Crystal, Space group, System, Theory, Result
CaGe2Cl4, P-3m1, "gap: HSE06, wavelength: 589, thickness: 500", r2SCAN+rVV10 with independent particles and HSE06's gap, high-frequency dielectric constant ε_∞ in the independent-particle approximation 5.16
K2FeIO6, "Fm-3m, #225", -, PBE, maximum local magnetic moment 3.52 Bohr magnetons; magnetization 0.00 T; energy gain of the FM state over the most stable alternative spin configuration -172 meV per magnetic atom
K2MnSe2, "Ibam, #72", -, PBE, calculated lowest direct bandgap 1.97 eV
EuNb4O6, P4/mmm, -, r²SCAN, volume per atom 12.8 Å3/atom
Bi2Ge2Te5, "P3m1, #156", -, r2SCAN+D4, volume per atom 31.5 Å3/atom
Pd2InTe3, R-3m, -, r²SCAN, volume per atom 28.0 Å3/atom
YAl2Ge, "P4/mmm, #123", -, r²SCAN, calculated band gap 0.00 eV
K2Hg3Se4, "Pnma, #62", no spin, r2SCAN+rVV10, formation energy from the elements -0.70 eV per atom
KLu2F7, "Cmmm, #65", -, r²SCAN, density ρ 5.92 g/cm³; formation energy with respect to competing phases 41 meV per atom; atomisation energy per atom 5.65 eV per atom
YCu3S3, "R-3, #148", -, PBE, volume per atom 17.7 Å3/atom
TiPO4 (titanium(III) phosphate), "I41/amd, #141", -, r²SCAN, maximum local magnetic moment 0.78 Bohr magnetons; magnetization 0.19 T; energy gain of the FM state over the most stable alternative spin configuration 0.0 meV per magnetic atom
Mn3Pd2O8, C2/m, -, PBE, maximum local magnetic moment 2.33 Bohr magnetons; magnetization 0.00 T; energy gain of the FM state over the most stable alternative spin configuration -74 meV per magnetic atom